With DFT (r2SCAN), we obtain for iridium-193 Mössbauer spectra of Ba$_{4}$ZnIr$_{2}$O$_{10}$ (Cmc2$_{1}$) a site-averaged isomer shift δ$_{IS}$ (rel. to Ir metal) of -0.05 mm/s.
With DFT (r2SCAN), we obtain for iridium-193 Mössbauer spectra of ordered ScIrGa$_{1.5}$Al$_{0.5}$ (Cm) a site-averaged isomer shift δ$_{IS}$ (rel. to Ir metal) of 0.84 mm/s.
With DFT (r2SCAN), we obtain for the 193Ir Mössbauer spectrum of Sr2Ir3AgSn4 (P-4m2) a site-averaged isomer shift δ$_{IS}$ (rel. to Ir metal) of 0.11 mm/s.
Calculations on iridium-193 Mössbauer spectra of NbIr$_{3}$In$_{2}$ (P4/mmm) with DFT (r2SCAN) yield a site-averaged isomer shift δ$_{IS}$ (rel. to Ir metal) of -0.29 mm/s.
With DFT (r2SCAN), we obtain for the 193Ir Mössbauer spectrum of Nb2Ni3Ir3 (Pmmm) a site-averaged isomer shift δ$_{IS}$ (rel. to Ir metal) of 0.92 mm/s.
With DFT (r2SCAN), we obtain for iridium-193 Mössbauer spectra of Ti$_{3}$FeIr$_{2}$GaAl$_{2}$ (Amm2) a site-averaged isomer shift δ$_{IS}$ (rel. to Ir metal) of 1.26 mm/s.
With DFT (r2SCAN), we obtain for iridium-193 Mössbauer spectra of Ir$_{3}$PdAl$_{4}$ (P4/mmm) a site-averaged isomer shift δ$_{IS}$ (rel. to Ir metal) of -0.34 mm/s.
Calculations on the 193Ir Mössbauer spectrum of Co2Rh4Ir5 (C2/m) with DFT (r2SCAN) yield a site-averaged isomer shift δ$_{IS}$ (rel. to Ir metal) of 0.48 mm/s.
Calculations on iridium-193 Mössbauer spectra of Ca$_{2}$FeIr$_{3}$Ga$_{4}$ (P$\bar{4}$m2) with DFT (r2SCAN) yield a site-averaged isomer shift δ$_{IS}$ (rel. to Ir metal) of 0.88 mm/s.
Calculations on iridium-193 Mössbauer spectra of VCo$_{5}$Ir$_{6}$ (Immm) with DFT (r2SCAN) yield a site-averaged isomer shift δ$_{IS}$ (rel. to Ir metal) of 0.79 mm/s.
With DFT (r2SCAN), we obtain for iridium-193 Mössbauer spectra of MnIr$_{3}$Ga$_{2}$ (Cmmm) a site-averaged isomer shift δ$_{IS}$ (rel. to Ir metal) of -0.88 mm/s.
With DFT (r2SCAN), we obtain for iridium-193 Mössbauer spectra of Co$_{3}$Ir$_{2}$ (P2/c) a site-averaged isomer shift δ$_{IS}$ (rel. to Ir metal) of 0.68 mm/s.
With DFT (r2SCAN), we obtain for iridium-193 Mössbauer spectra of La$_{2}$Ir$_{4}$CuSi$_{3}$ (P$\bar{4}$m2) a site-averaged isomer shift δ$_{IS}$ (rel. to Ir metal) of 0.68 mm/s.
With DFT (r2SCAN), we obtain for iridium-193 Mössbauer spectra of Sc$_{3}$HfIr$_{12}$ (P4/mmm) a site-averaged isomer shift δ$_{IS}$ (rel. to Ir metal) of 0.63 mm/s.
With DFT (r2SCAN), we obtain for iridium-193 Mössbauer spectra of MgIr$_{3}$Al$_{2}$ (Cmmm) a site-averaged isomer shift δ$_{IS}$ (rel. to Ir metal) of -0.40 mm/s.
Calculations on the 193Ir Mössbauer spectrum of Sr2Ir3CuAs4 (P-4m2) with DFT (r2SCAN) yield a site-averaged isomer shift δ$_{IS}$ (rel. to Ir metal) of -0.13 mm/s.